Computed values

Q: What does r2SCAN+rVV10 give for triclinic C12H10Cl2N2O6 (P-1, No. 2)?
A: The CB effective mass me* at 4° from the a* direction is 0.92 m_e and the electron effective mass along c is 13 m_e.

Task: estimate the r2SCAN+rVV10 result for triclinic C12H14Cl2N2O8 (P-1, No. 2).
Answer: minimum C–H interatomic distance 1.08 Å, minimum C–N interatomic distance 1.35 Å and minimum O–Cl interatomic distance 1.44 Å

Q: What does r2SCAN give for PtAu(SO4)2 (C2/m)?
A: The Pt 5d orbital occupancy per atom is 8.0, the VBM-referenced center of mass of the occupied Pt 5d partial DOS is -3.11 eV, the Au 5d orbital occupancy per atom is 9.6, the VBM-referenced center of mass of the occupied Au 5d partial DOS is -1.13 eV, the S 3p orbital occupancy per atom is 1.2 and the VBM-referenced center of mass of the occupied S 3p partial DOS is -7.76 eV.

Q: What does r2SCAN shifted to the HSE06 gap give for monoclinic Ca7Mg2N6 (C2/m, No. 12)?
A: The refractive index extrapolated to infinite wavelength is 2.32, the high-frequency dielectric constant is 5.39, the n at 589 nm is 2.55, the double refraction at long wavelengths is 0.131, the optical birefringence at 589 nm is 0.232 and the threshold energy for direct absorption of 1 per micrometer is 2.31 eV.

Task: estimate the r2SCAN+rVV10 result for cubic Cs2CuAmBr6 (Fm-3m, No. 225).
Answer: mean atomic volume 33.1 Å³/atom

Task: estimate the r2SCAN result for RbHP2O6 (C2/c).
Answer: Rb 4p orbital occupancy per atom 6.0, VBM-referenced center of mass of the occupied Rb 4p partial DOS -7.58 eV, H 1s orbital occupancy per atom 0.4, VBM-referenced center of mass of the occupied H 1s partial DOS -7.85 eV, P 3p orbital occupancy per atom 1.2 and VBM-referenced center of mass of the occupied P 3p partial DOS -5.45 eV

Task: estimate the r2SCAN result for CaPtAl2 (Cmcm).
Answer: ε′(633 nm) -4.1 and imaginary relative permittivity (2nk) at 633 nm 10

Q: What does r2SCAN+U shifted to the HSE06 gap give for BaHoCo4O7 (Cmc21)?
A: The RI at 589 nm (along a) is 2.23, the refractive index at 589 nm for light polarized along b is 2.25 and the refractive index along the c axis at 589 nm is 2.29.

Task: estimate the r2SCAN+rVV10 result for monoclinic C10H12N4O4 (P21, No. 4).
Answer: ΔHf -0.31 eV/atom

Task: estimate the r2SCAN result for the 119Sn Mössbauer parameters of orthorhombic Sr2Rh3Sn4 (Fmmm, No. 69).
Answer: Sn isomer shift δ (vs. CaSnO3 or SnO2) 2.10 mm/s, electric quadrupole splitting at the tin nucleus 1.32 mm/s, zz component of the Sn electric-field-gradient tensor in its principal axis system -15.8 ×10²¹ V/m² and electric field gradient asymmetry η at the tin nucleus 0.25

Q: What does r2SCAN+rVV10 give for monoclinic BiSbF8 (P21/m, No. 11)?
A: The hole DOS mass mdh is 6.5 m_e, the effective valence band density of states (300 K) is 4.1e+20 per cm³ and the energy offset between the first and second valence bands is 0.70 eV.

Task: estimate the r2SCAN result for Cu2Se3 (Fdd2).
Answer: λ_dip (reflectance) 520 nm and reflectance at the local minimum of the reflection spectrum 39 %

Q: What does r2SCAN give for Au2GaBi (R-3m)?
A: The absorption cross section per unit volume of a small sphere in water from 400 to 700 nm is 11 μm²/μm³ and the absorption cross section per unit volume of a small sphere in water from 700 to 1350 nm is 2.0 μm²/μm³.

Q: What does r2SCAN give for tetragonal Sc5Ni4In (P4/mmm, No. 123)?
A: The In 5p orbital occupancy per atom is 2.5 and the indium 5p band centre (filled states only, Fermi level at zero) is -2.55 eV.

Q: What does r2SCAN+rVV10 give for C13H20O7 (P21)?
A: The minimum C–H interatomic distance is 1.08 Å and the minimum C–O interatomic distance is 1.21 Å.

Task: estimate the r2SCAN result for tetragonal ordered Ta2W0.5Mo2.5 (P4/mmm, No. 123).
Answer: free-carrier plasma energy without interband screening 7.33 eV, smallest principal Drude plasma energy ħω_p 6.85 eV, lowest plasmon energy 11.69 eV, −ε1/ε2 at 633 nm 0.18, solar absorptance αs (opaque) 35 % and T_lum (film thickness 10 nm) 23 %